BiSeI (space group Pnma), at 600 K by r²SCAN+rVV10 → frequency at 50% cumulative lattice thermal conductivity 29 cm⁻¹, frequency at 90% cumulative lattice thermal conductivity 81 cm⁻¹
CaZnP (space group No. 12), at a temperature of 600 K by r2SCAN → frequency at 50% cumulative lattice thermal conductivity 61 cm⁻¹, frequency at 90% cumulative lattice thermal conductivity 173 cm⁻¹